Computed values

DFT-r2SCAN predicts that an H atom (of a hydroxyl; nearest O at 0.971 and 2.60 Å; its O has Ga at 1.93 Å (which has 4 O), Zn at 2.09 Å (4 O)) at interstitial H (charge +1; as a hydroxyl; nearest metals Ga at 2.5 Å, Zn at 2.6 Å, In at 3.0 Å, Zn at 3.0 Å and Zn at 3.1 Å) in non-crystalline In–Ga–Zn oxide with [In]:[Ga]:[Zn] = 1:3:6 (remark: such values missed their lab check, which had only other elements; a learned potential made the glass) has a quadrupole coupling C_Q of ²H of 0.288 MHz and a field-gradient asymmetry η of 0.04.

LAK on r²SCAN geometries gives an H atom (of a hydroxyl; nearest O at 0.968 and 2.60 Å; its O has Zn at 2.05 Å (which has 5 O), In at 2.26 Å (6 O), In at 2.27 Å (6 O)) at interstitial H (charge +1; as a hydroxyl; nearest metals Zn at 2.5 Å, In at 2.7 Å, In at 2.8 Å, In at 2.8 Å and In at 3.4 Å) in non-crystalline In–Ga–Zn oxide with [In]:[Ga]:[Zn] = 10:1:1 (remark: such values missed their lab check, which had only other elements; a learned potential made the glass) a quadrupole coupling C_Q of ²H of 0.299 MHz and a field-gradient asymmetry η of 0.03.

HSE06 on r²SCAN geometries gives an H atom (neighbours Zn at 1.66 Å (which has 3 O), In at 2.03 Å (5 O), In at 2.44 Å (5 O); nearest O at 2.71 and 2.76 Å) at an O vacancy holding two H (charge +2; as one H on metal and a hydroxyl; the missing O was bonded to 3 In and 1 Zn; nearest metals Zn at 1.8 Å, In at 2.2 Å, In at 2.3 Å, In at 2.8 Å and In at 3.0 Å) in a-In-Zn-O (cation ratio In:Zn = 1:1) (remark: such values missed their lab check, which had only other elements; a learned potential made the glass; the sign means little, as η is near 1) a quadrupole coupling C_Q of ²H of 0.042 MHz and a field-gradient asymmetry η of 0.90.

HSE06 on r²SCAN geometries predicts that an H atom (of a hydroxyl; nearest O at 0.971 and 2.48 Å; its O has Ga at 2.04 Å (which has 6 O), In at 2.32 Å (5 O), In at 2.39 Å (6 O)) at interstitial H (charge +1; as a hydroxyl; nearest metals Ga at 2.4 Å, In at 2.6 Å, Ga at 2.9 Å, In at 2.9 Å and In at 3.1 Å) in amorphous In-Ga oxide (In:Ga = 2:1) (remark: such values missed their lab check, which had only other elements; a learned potential made the glass) has a quadrupole coupling C_Q of ²H of 0.288 MHz and a field-gradient asymmetry η of 0.04.

LAK on r²SCAN geometries gives an H atom (neighbours Ga at 1.57 Å (which has 3 O), In at 2.36 Å (5 O); nearest O at 2.48 and 2.67 Å) at an O vacancy holding one H (charge -1; as H on metal; the missing O was bonded to 2 In, 1 Ga and 1 Zn; nearest metals In at 2.1 Å, Zn at 2.1 Å, Ga at 2.3 Å, In at 2.9 Å and Ga at 3.4 Å) in non-crystalline In–Ga–Zn oxide with [In]:[Ga]:[Zn] = 2:3:1 (remark: such values missed their lab check, which had only other elements; a learned potential made the glass; it may ionize in a larger cell; metals trap two of the electrons, and in HSE06 such forms are almost never as stable as charge +1) a quadrupole coupling C_Q of ²H of 0.071 MHz and a field-gradient asymmetry η of 0.19.

HSE06 on r²SCAN geometries predicts that an H atom (neighbours In at 1.76 Å (which has 4 O); nearest O at 2.56 and 2.76 Å) at interstitial H (charge -1; as H on metal; nearest metals In at 1.8 Å, Zn at 2.5 Å, Zn at 2.6 Å, Zn at 2.7 Å and Zn at 3.2 Å) in a-In-Zn-O (cation ratio In:Zn = 1:3) (remark: such values missed their lab check, which had only other elements; a learned potential made the glass; usually not the lowest form at this charge) has a quadrupole coupling C_Q of ²H of 0.055 MHz and a field-gradient asymmetry η of 0.13.

DFT-r2SCAN predicts that an H atom (neighbours Ga at 1.52 Å (which has 3 O), Zn at 1.94 Å (4 O); nearest O at 2.05 and 2.73 Å) at an O vacancy with one H 3.1 Å away (charge -1; as H on metal; the missing O was bonded to 1 In, 2 Ga and 1 Zn; the metals nearest to the vacant site are Zn at 1.6 Å, In at 2.0 Å, Ga at 2.3 Å, In at 3.2 Å and Ga at 3.4 Å) in amorphous InGaZnO4 with a low mass density of 5.24 g cm⁻³ (remark: such values missed their lab check, which had only other elements; a learned potential made the glass; it may ionize in a larger cell; metals trap two of the electrons, and in HSE06 such forms are almost never as stable as charge +1) has a quadrupole coupling C_Q of ²H of 0.085 MHz and a field-gradient asymmetry η of 0.19.

HSE06 on r²SCAN geometries predicts that an H atom (neighbours In at 1.71 Å (which has 3 O); nearest O at 2.25 and 2.52 Å) at interstitial H (charge -1; as H on metal; nearest metals In at 1.7 Å, In at 2.5 Å, In at 3.1 Å, In at 3.3 Å and In at 3.4 Å) in a-In-Zn-O (cation ratio In:Zn = 5:1) (remark: such values missed their lab check, which had only other elements; a learned potential made the glass; usually not the lowest form at this charge; includes a lasting rearrangement of the glass) has a quadrupole coupling C_Q of ²H of 0.073 MHz and a field-gradient asymmetry η of 0.04.

HSE06 on r²SCAN geometries predicts that an H atom (of a hydroxyl; nearest O at 0.976 and 1.94 Å; its O has Ga at 1.88 Å (which has 4 O), Ga at 1.94 Å (5 O)) at interstitial H (charge +1; as a hydroxyl; nearest metals Ga at 2.5 Å, Ga at 2.5 Å, Ga at 2.8 Å, Ga at 2.9 Å and Ga at 3.2 Å) in amorphous Ga2O3 (remark: such values missed their lab check, which had only other elements; a learned potential made the glass; includes a lasting rearrangement of the glass) has a quadrupole coupling C_Q of ²H of 0.262 MHz and a field-gradient asymmetry η of 0.04.

DFT-r2SCAN predicts that an H atom (neighbours Ga at 1.58 Å (which has 3 O), Ga at 2.11 Å (4 O); nearest O at 2.52 and 2.59 Å) at an O vacancy holding one H (charge +1; as H on metal; the missing O was bonded to 2 Ga and 1 Zn; nearest metals Ga at 1.7 Å, Ga at 2.2 Å, Zn at 2.7 Å, Ga at 2.9 Å and Ga at 3.5 Å) in non-crystalline In–Ga–Zn oxide with [In]:[Ga]:[Zn] = 1:4:1 (remark: such values missed their lab check, which had only other elements; a learned potential made the glass) has a quadrupole coupling C_Q of ²H of 0.080 MHz and a field-gradient asymmetry η of 0.09.

HSE06 on r²SCAN geometries predicts that an H atom (of a hydroxyl; nearest O at 0.987 and 1.84 Å; its O has Zn at 1.97 Å (which has 4 O), Zn at 2.04 Å (4 O), Zn at 2.12 Å (5 O)) at interstitial H (charge +1; as a hydroxyl; nearest metals Zn at 2.4 Å, Zn at 2.4 Å, Zn at 2.5 Å, Zn at 2.5 Å and Zn at 2.7 Å) in a-Ga-Zn-O (cation ratio Ga:Zn = 1:5) (remark: such values missed their lab check, which had only other elements; a learned potential made the glass) has a quadrupole coupling C_Q of ²H of 0.227 MHz and a field-gradient asymmetry η of 0.05.

LAK on r²SCAN geometries gives an H atom (neighbours Zn at 1.67 Å (which has 3 O), Zn at 1.68 Å (4 O); nearest O at 2.56 and 2.63 Å) at interstitial H (charge -1; as H on metal; nearest metals Zn at 1.7 Å, Zn at 1.7 Å, In at 3.2 Å, In at 3.2 Å and Zn at 3.5 Å) in amorphous In-Ga-Zn oxide (In:Ga:Zn = 2:1:2) (remark: such values missed their lab check, which had only other elements; a learned potential made the glass; usually not the lowest form at this charge; the sign means little, as η is near 1) a quadrupole coupling C_Q of ²H of 0.045 MHz and a field-gradient asymmetry η of 0.93.

LAK on r²SCAN geometries gives an H atom (neighbours In at 1.80 Å (which has 4 O); nearest O at 2.85 and 2.88 Å) at interstitial H (charge -1; as H on metal; nearest metals In at 1.8 Å, In at 3.1 Å, In at 3.4 Å, In at 3.5 Å and In at 3.5 Å) in non-crystalline In–Ga–Zn oxide with [In]:[Ga]:[Zn] = 4:1:1 (remark: such values missed their lab check, which had only other elements; a learned potential made the glass; usually not the lowest form at this charge) a quadrupole coupling C_Q of ²H of 0.051 MHz and a field-gradient asymmetry η of 0.01.

LAK on r²SCAN geometries gives an H atom (neighbours Zn at 1.64 Å (which has 3 O), In at 2.24 Å (5 O); nearest O at 2.61 and 2.70 Å) at an O vacancy with one H 2.7 Å away (charge -1; as H on metal; the missing O was bonded to 1 In, 1 Ga and 1 Zn; the metals nearest to the vacant site are Ga at 1.6 Å, Zn at 1.7 Å, In at 2.3 Å, Zn at 3.2 Å and Zn at 3.7 Å) in non-crystalline In–Ga–Zn oxide with [In]:[Ga]:[Zn] = 5:1:6 (remark: such values missed their lab check, which had only other elements; a learned potential made the glass; it may ionize in a larger cell; metals trap two of the electrons, and in HSE06 such forms are almost never as stable as charge +1) a quadrupole coupling C_Q of ²H of 0.044 MHz and a field-gradient asymmetry η of 0.42.

DFT-r2SCAN gives an H atom (of a hydroxyl; nearest O at 1.002 and 1.65 Å; its O has Ga at 1.98 Å (which has 5 O), In at 2.16 Å (6 O), In at 2.51 Å (7 O)) at interstitial H (charge +1; as a hydroxyl; nearest metals Ga at 2.3 Å, Ga at 2.4 Å, In at 2.5 Å, Ga at 3.0 Å and In at 3.0 Å) in a-In-Ga-O (cation ratio In:Ga = 1:2) (remark: such values missed their lab check, which had only other elements; a learned potential made the glass) a quadrupole coupling C_Q of ²H of 0.186 MHz and a field-gradient asymmetry η of 0.12.

LAK on r²SCAN geometries predicts that an H atom (of a hydroxyl; nearest O at 0.973 and 2.18 Å; its O has In at 2.19 Å (which has 6 O), In at 2.27 Å (6 O), In at 2.29 Å (5 O)) at interstitial H (charge -1; as a hydroxyl; nearest metals In at 2.6 Å, In at 2.7 Å, In at 2.7 Å, In at 2.9 Å and In at 3.5 Å) in non-crystalline In2O3 (remark: such values missed their lab check, which had only other elements; a learned potential made the glass; it may ionize in a larger cell; metals trap two of the electrons, and in HSE06 such forms are almost never as stable as charge +1; includes a lasting rearrangement of the glass) has a quadrupole coupling C_Q of ²H of 0.275 MHz and a field-gradient asymmetry η of 0.01.